First-principles data

crystal	space group	functional	remark	formation energy [eV/atom]
trigonal ordered PtS0.75Se0.25Te	#156	DFT-LDA	doubtful: it includes the strain energy of another functional's geometry	-0.01